First-principles data

a-InGaZnO₄, O atom (bonded to 2 In and 1 Zn; 2.96 Å from the defect) at an O vacancy holding two H (charge 0; as two H on metals; the missing O was bonded to 2 In, 1 Ga and 1 Zn; nearest metals In at 2.1 Å, Zn at 2.2 Å, Ga at 2.3 Å, In at 2.6 Å and Zn at 3.0 Å) by HSE06 on r²SCAN geometries (remark: such values missed their lab check; a learned potential made the glass) → quadrupole coupling C_Q of ¹⁷O 5.54 MHz